Crystal, System, Theory, Remark, Result
monolayer boron phosphide on a polar monolayer of CuInP2Se6, "2×2 on 1×1 cells, the polar layer strained to fit, the polar layer's dipole towards boron phosphide, which lies on its side with the Cu", rev-vdW-DF2, not checked against measurements, VB edge position relative to E_vac on the upper side -5.321 eV; CB edge position vs. top vacuum level -4.509 eV
parallel-aligned van der Waals bilayer of MoSi2N4 with an AbBcBbA bottom layer and a BcCaCcB top layer, "P = 2 GPa along the layer normal, ABC notation starting at the bottom, uppercase for anion sites", optB86b-vdW, not checked against measurements, VB edge position relative to E_vac on the upper side -5.279 eV; CB edge position vs. top vacuum level -3.773 eV
MoS2 6-layer with stacking sequence AbA/BcB/CaC/BcB/AbA/BcB, "anion positions in capital letters, lowest atomic plane first", optB86b-vdW, not checked against measurements, VB edge position relative to E_vac on the upper side -5.471 eV; CB edge position vs. top vacuum level -4.529 eV
a bilayer of α-In2Se3-type Ga2Te3 (fourfold side down) on α-In2Se3-type Ga2Te3 (fourfold side up) in AcBbA BaAcB stacking, "sites lettered from the bottom, anions in capitals", rev-vdW-DF2 with spin-orbit coupling, "not checked against measurements; rough, as the gap is nearly or fully closed; a layer's own planes slip at some shifts, so it may keep its form only by symmetry", valence band edge Ev at the zone centre relative to the vacuum above the top surface -5.158 eV; contribution of layer 1 from the bottom to the valence band maximum 50 %; contribution of layer 2 from the bottom to the valence band maximum 50 %; lowest conduction-band energy referred to the vacuum above (at 0.96 of the way from the zone centre to M) -5.106 eV; share of the CBM partial charge density in layer 1 from the bottom 50 %; share of the CBM partial charge density in layer 2 from the bottom 50 %
bilayer of WSiGeN4 (N-Si-N-W-N-Ge-N from the bottom) on WSiGeN4 (N-Ge-N-W-N-Si-N from the bottom) in AbBcBbA CbBaBbC stacking, "anion positions in capital letters, lowest atomic plane first", rev-vdW-DF2, not checked against measurements, VB edge position relative to E_vac on the upper side -5.691 eV; CB edge position vs. top vacuum level -4.045 eV
1L CdCl2 on 1L HfSe2 in parallel orientation with AbC BcA registry, "anion positions in capital letters, lowest plane first, strained to remove the lattice mismatch", rev-vdW-DF2, not checked against measurements, VB edge position relative to E_vac on the upper side -5.723 eV; CB edge position vs. top vacuum level -5.124 eV
bilayer of H-WSTe (S-W-Te from the bottom) in AbA CaC stacking, "anion positions in capital letters, lowest atomic plane first", LDA, "not checked against measurements; rough, as the gap is nearly or fully closed", VB edge position relative to E_vac on the upper side -3.397 eV; CB edge position vs. top vacuum level -3.297 eV
bilayer of H-WSeTe (Se-W-Te from the bottom) in AbA BaB stacking, "anion positions in capital letters, lowest atomic plane first", HSE06 on r²SCAN+rVV10 geometries, not checked against measurements, VBM at K relative to the vacuum level above -4.219 eV; contribution of layer 1 from the bottom to the valence band maximum 99 %; contribution of layer 2 from the bottom to the valence band maximum 1 %; K-point conduction-band minimum (CBM) measured from the upper-surface vacuum level -3.105 eV; share of the CBM partial charge density in layer 1 from the bottom 0.00 %; share of the CBM partial charge density in layer 2 from the bottom 100 %